First-principles data

Calculations on CaSi on CdZnTe2(001) with r2SCAN yield an interface energy of -1.35 J/m².

Calculations on VPd3 on InGaP2(001) with r2SCAN yield an interface energy of 0.01 J/m².

Calculations on a HfPt3 contact to 4H-SiC(000-1) with r2SCAN yield an interface energy of 1.46 J/m².

With r2SCAN, we obtain for MgPd on β-Ga2O3(-201) an interface energy of -0.40 J/m².

Calculations on a NiSi contact to Si(110), with Te segregation with r2SCAN yield an interface energy of 1.41 J/m².

Calculations on an Yb3Si5 contact to ZnO(0001) with r2SCAN yield an interface energy of -2.66 J/m².

Calculations on a TiGe2 contact to O-terminated diamond(111) with r2SCAN yield an interface energy of -2.74 J/m².

Calculations on YZn on GaN(10-10) with r2SCAN yield an interface energy of -0.99 J/m².